Simulation summary

formula  symmetry  system  theory  remark  result
Ge  -  Snᵢ migration, path: the lowest for long-range travel, charge +2  HSE06  a rival form or path lies close; the same calculation in r2SCAN missed its lab check  pressure derivative of the migration barrier, dE_m/dP -0.6 Å³; biaxial strain sensitivity of the activation energy for migration, (001) plane, tension positive 3 meV/%; min. dE_m/dε over orientations (uniaxial stress ∥ [110], tensile ε > 0) -18 meV/%; upper limit over orientations of the slope of hopping barrier versus tensile strain, uniaxial loading along [110] 21 meV/%
a free-standing (001) film of 8 cation layers cut from tetragonal (P42/nmc) ZrO2  -  indexed on a 3.6 × 3.6 × 5.2 Å cell, with 2 H2O taken up on each face per 26 Å² cell  LDA on r2SCAN+rVV10 geometries  not checked against measurements; it may have no barrier to the lower form; sensitive to the arrangement of H; only metastable  magnitude of the vacuum-level step across the film 0.01 eV
NH₂ adsorbed on the clean Rh(111) surface  -  undissociated, 1.01 molecules/nm²  r2SCAN+rVV10  -  net charge of the adsorbed species by Bader partitioning -0.25 e; ΔΦ_ads -0.48 eV; absolute net spin population of the adsorbate from Hirshfeld analysis 0.00 μB
bare Ta(110) surface  -  surface Ta atom (bonded to 10 Ta, and to Cl of the adsorbate; level with the adsorbate-free surface's top heavy atom; one of 6 alike) beside reacted AlCl3 (split into Al (on Ta) and 3 × Cl (on Ta)), surface coverage 0.81 nm⁻²  r2SCAN+rVV10  other products may be lower  length of the shortest tantalum–tantalum bond 2.73 angstrom; Ta-Ta bond length (max) 3.35 angstrom; Ta–Cl bond length to the adsorbate 2.52 angstrom
Nb + Rh system (two neutral atoms in free space)  -  vs. Ecm, classical scattering on the repulsive part of V(r), lowest state found  scalar-relativistic PBE0  not checked against measurements  momentum-transfer cross section at 100 eV 4.43 Å²; momentum-transfer cross section at 300 eV 2.98 Å²; momentum-transfer cross section at 1000 eV 1.76 Å²; momentum-transfer cross section at 3000 eV 0.942 Å²
gaseous Ta(NH2)2  -  name: diamidotantalum  B2GP-PLYP-D3(BJ)//ωB97X-D3(BJ)  not checked against measurements; a ground state's spin is unsure  adiabatic ionisation energy 6.39 eV
gas-phase reaction Ru(dmpd)2 → Ru(CH3C(CH2)CHC(CH2)CH2) + CH3C(CH2)CH2C(CH2)CH3  -  dmpd: 2,4-dimethylpentadienyl  ωB97M-V//PBE0-D3(BJ)  not checked against measurements  heat of reaction, ΔH, at 298 K 404.0 kJ/mol
one Sc atom on a free-standing pristine ZrS₂ monolayer with the octahedral 1T structure  -  -  r2SCAN+rVV10  this method missed its lab check; may not be converged  binding energy at the most stable site, relative to the free atom (positive = bound) 4.83 eV; saddle-point energy for passing through, measured from the free-atom limit -1.88 eV; energy of the Sc atom at its global minimum site, bulk Sc as reference -0.63 eV; transition-state energy for passing through the sheet, relative to bulk Sc 2.31 eV
Pca2₁ HfO₂ with an uncompensated oxygen-vacancy concentration of 1.56% of the O sublattice  -  (111) film, ε_biaxial = -2%, Hf₃₂O₆₃ per cell  r2SCAN+rVV10  not checked against measurements  εr^S (static, mean) 20.0; clamped out-of-plane dielectric constant of the film (static) 21.4; ε∞ (mean) 4.91; static k value along the long a-axis at fixed strain 17.9; constant-strain static dielectric constant, b-axis component 21.4; ε33^S (static, polar axis c) 20.7
SiH₂Br/TaSi₂(101̄2) (Si-terminated)  -  -  r2SCAN+rVV10//rev-vdW-DF2  the same calculation in rev-vdW-DF2 missed its lab check  formation energy relative to SiH₄(g), HBr(g) and H₂(g) -1.92 eV
the reaction Ni(CH2CHCH2)2(g) → Ni(s) + CH3CHCH2(g) + CH2CCH2(g)  -  -  ωB97M-V with measured sublimation enthalpies  this method missed its lab check  reaction enthalpy at 298 K -0.54 eV
fourth transition state in the aqueous cleavage of the Si-Si bond of Si(SiH3)F2-SiH3 (a cluster model of silicon) by HF2⁻ with NH4⁺  -  3 further explicit waters, etchant at 1 mol/L, its parts already together, associative path; at this point: 2 H transfers  ωB97M-V/SMD//B3LYP-D4  -  partial charge on the central Si from IAO population analysis 1.67 e; charge of the departing Si atom in the intrinsic atomic orbital basis -0.26 e
gaseous LaH3⁺  -  doublet, rearranged, cation of: lanthanum trihydride  ωB97X-D3(BJ)  -  harmonic vibrational wavenumber (mode 1 of 6, in increasing order) 139 cm⁻¹; harmonic vibrational wavenumber (mode 2 of 6, in increasing order) 441 cm⁻¹; harmonic vibrational wavenumber (mode 3 of 6, in increasing order) 810 cm⁻¹; harmonic vibrational wavenumber (mode 4 of 6, in increasing order) 862 cm⁻¹; harmonic vibrational wavenumber (mode 5 of 6, in increasing order) 1559 cm⁻¹; harmonic vibrational wavenumber (mode 6 of 6, in increasing order) 3992 cm⁻¹
amorphous multicomponent oxide with In, Ga and Zn cations in a mole ratio of 5:1:6  -  O atom (bonded to 4 Zn; 3.76 Å from the defect) at an O vacancy holding one H (charge +1; as H on metal; the missing O was bonded to 1 In, 1 Ga and 2 Zn; nearest metals Zn at 1.9 Å, In at 2.0 Å, Ga at 2.9 Å, Zn at 3.5 Å and Zn at 3.6 Å)  HSE06 on r2SCAN geometries  such values missed their lab check; a learned potential made the glass; includes a lasting rearrangement of the glass  ¹⁷O quadrupole coupling constant (C_Q) -1.99 MHz
free-standing (100) slab of polar orthorhombic (Pca21) HfO₂ with 2 cation layers  -  c as the polar axis, uptake of 2 H₂O per surface in a 25 Å² cell  HSE06 on r2SCAN+rVV10 geometries  this method missed its lab check; sensitive to the arrangement of H; the k-mesh can miss a band edge  bulk-referenced ionization potential (average of the two surfaces) 6.84 eV
gas-phase dissociative electron attachment e⁻ + WO(NMe2) → WO⁻ + NMe2  -  -  r2SCAN-D4//ωB97X-D3(BJ)  not checked against measurements  thermodynamic threshold energy at 0 K 2.70 eV
a 6-atom W cluster on bare ZrN(100)  -  lowest heaped or upright form  r2SCAN+rVV10  the program warned about an electronic state  minimum intra-cluster W-W bond length 2.33 angstrom; distance to the nearest surface N atom 2.06 angstrom; Q_Bader of the cluster -0.45 e; μ_spin(cluster), Hirshfeld 0.5 μB; cluster adhesion energy referenced to the unrelaxed gas-phase cluster in its supported shape (positive means bound) 14.19 eV
4H-SiC  -  V_Si-mediated Ga_Si diffusion, path: the lowest for long-range travel within one plane, charge -1  PBEsol  a rival form or path lies close; the pair may not be bound; the supercell may bias an open shell's anisotropy; not checked against measurements  lowest principal value of the migration dipole tensor, P_saddle − ⟨P_ground⟩ with the ground state averaged over its orientations (positive when it dilates the lattice) 3.3 eV; intermediate principal value of the saddle-point elastic dipole tensor relative to the orientation-averaged ground state (positive = expansive) 8.1 eV; largest principal value of the saddle-point elastic dipole tensor relative to the orientationally averaged ground-state dipole tensor (positive for lattice expansion) 31.1 eV
the reaction Mo(PhEt)2* → Mo(PhEt)* + PhEt* on Mo(110)  -  PhEt: ethylbenzene  r2SCAN+rVV10//rev-vdW-DF2  the same calculation in rev-vdW-DF2 missed its lab check; the path may rise further; only an estimate, as no saddle converged  reaction barrier measured from the adsorbed reactant 1.04 eV; saddle-point energy with respect to the gaseous reactant -1.48 eV
t-phase HfO₂ (P42/nmc) with 12.5% Y (cation-site basis) and 3.12% compensating O vacancies (O-site basis)  -  εxx = εyy = 0% referred to the polar phase's (111) plane, this phase's own lowest-energy orientation, one SQS realization, Hf₂₈Y₄O₆₂  LDA  not checked against measurements; the tetragonal cell is distorted, and is tetragonal only on average  ε∞ (mean) 5.05
protolytic elimination of CH₄ from Al(CH₃)₂Cl + HCl to form Al(CH₃)Cl₂ in the gas phase  -  -  ωB97X-D3(BJ)  -  activation entropy at 298 K and 1 bar relative to the separated reactants on the singlet surface -142.8 J/(mol K); ZPE correction to the singlet barrier height measured from the isolated reactants 2.1 kJ/mol
NbAl₃  I4/mmm  H bound to the Nb vacancy, H coordinated by 4 Al  RPBE on rescaled r2SCAN geometries  not checked against measurements  Eb of interstitial H to the vacancy (no ZPE, Eb > 0 for attraction) 0.22 eV; energy released when the vacancy captures an interstitial H atom (positive if exothermic, with r²SCAN zero-point correction) 0.27 eV
nitrogen in-diffusion at W(110)  -  1.8 N nm⁻², initial state: lowest-energy site ≤ 2.15 Å deep, final state: lowest-energy site 2.15–4.3 Å deep  BEEF-vdW + harmonic transition-state theory on rescaled rev-vdW-DF2 geometries and vibrations  -  log₁₀(k/s⁻¹) at 200 °C -5.0; log₁₀(k/s⁻¹) at 300 °C -1.9; log₁₀(k/s⁻¹) at 400 °C 0.3
the gas-phase reaction GeCl2(PH3) → GeCl2 + PH3  -  -  a collision-limit estimate on r2SCAN-D4//PBE0-D3(BJ)  not checked against measurements; at the collision or kT/h limit  upper-limit estimate of log10(k∞ / s⁻¹) at T = 400 °C 13.1